{"formula": "clean dimer-reconstructed Si(001)-2×1, four dimers per supercell", "case": "reaction SiH2Cl2(g) → SiHCl2* + H* (dissociative adsorption) at the two atoms of one dimer (bare Si and bare Si), surface supercell of 1.18 nm²", "xc": "transition-state theory on rev-vdW-DF2//r2SCAN+rVV10", "remark": "r2SCAN+rVV10 missed its lab check on barriers; a barrierless path may exist", "common logarithm of the rate constant in s⁻¹ for the adsorbed reactant to cross the barrier at 800 °C": 10.8, "common logarithm of the rate constant in s⁻¹ for the adsorbed reactant to cross the barrier at 1000 °C": 11.0}